Simulation summary

wurtzite Al0.67Sc0.33N(0001) capacitor with short-circuited Mo(110) electrodes, 8 cation planes thick, ordered alloy with zigzag chains of the rarer cation, bcc Mo strained to fit the film, abrupt single-domain model, with Al in place of the metal of the electrode's first plane at its top interface, polarized away from the top interface by TASK on r2SCAN+rVV10 geometries (remark: not checked against measurements; an electrode reconstructed) -> ΔΦBn at the top interface vs. the unmodified interface -0.34 eV
wurtzite Al0.67Sc0.33N(0001) capacitor with short-circuited Pt(111) electrodes, 8-cation-plane film, zigzag-chain ordered alloy, fcc Pt electrodes strained in-plane to match the film, sharp interfaces, single domain, Ti monolayer in place of the interfacial Pt plane of the top electrode, P directed away from the top interface by PBEsol on r2SCAN+rVV10 geometries (remark: not checked against measurements; an electrode reconstructed) -> ΔΦBn at the top interface vs. the unmodified interface -1.13 eV
a shorted capacitor of polar (Pca21) Hf0.5Zr0.5O2 (001) between Ti-ended TiN(111) electrodes, 8 cation planes thick, ordered alloy, rock-salt TiN strained to fit the film, abrupt single-domain model, polarization counted from cubic fluorite, with Mo in place of the metal of the electrode's first plane at its top interface, polarized away from the top interface by LDA on r2SCAN+rVV10 geometries (remark: not checked against measurements; the film became distorted at an interface; the reference film became distorted at an interface) -> ΔΦBn at the top interface vs. the unmodified interface 0.34 eV
(111)-oriented polar orthorhombic Hf0.5Zr0.5O2 (space group Pca2_1) between short-circuited (0001)-oriented ruthenium electrodes, film of 6 cation layers, cation-ordered alloy, lattice-matched hcp Ru, sharp interfaces and one domain, cubic fluorite as the P = 0 reference, first metal plane of the top electrode made of Al, P down, away from the top interface by r2SCAN+rVV10 (remark: not checked against measurements) -> ΔΦBn at the top interface vs. the unmodified interface -0.63 eV